| Formula | Space group | Case | Functional | Wire grid polarizer contrast ratio at 365 nm [dB] | Transmittance of the wire-grid polariser at a wavelength of 365 nm [%] |
|---|---|---|---|---|---|
| tetragonal Mn3Ni34O40 | #139 | - | Meep, on r²SCAN+U with the gap of HSE06 | 0.6 | 95 |
| Ti4AlN3 MAX phase | - | - | Meep, on r²SCAN | 19.0 | 63 |
| BaNi10P6 | Cmce | - | Meep, on r²SCAN | 20.0 | 65 |
| rhombohedral Sn2Te5 | #166 | - | Meep, on r²SCAN | 20.5 | 69 |
| ScIrSb | Pnma | - | Meep, on r²SCAN | 31.6 | 65 |
| BaTlPb2 | P4/mmm | - | Meep, on r²SCAN | 16.1 | 64 |
| monoclinic Sn2O3 | #14 | - | Meep, on r²SCAN with the gap of HSE06 | 3.2 | 91 |
| orthorhombic Ga3IrY3 | #63 | gap: HSE06, wavelength: 365, period: 100, width: 30, height: 150 | Meep, on r²SCAN | 19.6 | 65 |
| rock-salt NiO | - | gap: G0W0, wavelength: 365, period: 100, width: 30, height: 150 | Meep, on r²SCAN with the gap of VASP's G0W0 from r²SCAN | 0.8 | 96 |
| tetragonal RuMn2V3 | #123 | - | Meep, on r²SCAN | 44.2 | 62 |
| orthorhombic GaPtSc | #62 | - | Meep, on r²SCAN | 29.6 | 65 |
| orthorhombic VZn2O4 | #74 | - | Meep, on r²SCAN with the gap of HSE06 | 1.3 | 93 |
| CaBe2Ge2-type Pd2SrSb2 | - | - | Meep, on r²SCAN | 20.5 | 66 |
| cubic SnCd6O8 | #225 | - | Meep, on r²SCAN with the gap of HSE06 | 3.8 | 87 |
| orthorhombic Ni4DySi | #65 | - | Meep, on r²SCAN | 20.5 | 64 |
| trigonal Zn2SrSb2 | #164 | gap: HSE06, wavelength: 365, period: 100, width: 30, height: 150 | Meep, on PBEsol | 37.5 | 65 |
| tetragonal AlY5Te4 | #87 | - | Meep, on r²SCAN | 16.4 | 69 |
| monoclinic MoTiS3 | #11 | - | Meep, on r²SCAN | 24.6 | 67 |
| monoclinic RuZnLaSrO6 | #7 | - | Meep, on r²SCAN with the gap of HSE06 | 5.6 | 86 |
| D03 Fe3Si | - | - | Meep, on r²SCAN | 26.2 | 66 |
| PrPd2Sn4 | Pnma | - | Meep, on r²SCAN+rVV10 | 28.3 | 68 |
| tetragonal Pd5GeSb | #123 | - | Meep, on r²SCAN | 22.2 | 65 |
| tetragonal InLa5Te4 | #87 | gap: HSE06, wavelength: 365, period: 100, width: 30, height: 150 | Meep, on PBEsol | 19.8 | 69 |
| HfMoAl | Cmcm | - | Meep, on r²SCAN | 30.8 | 67 |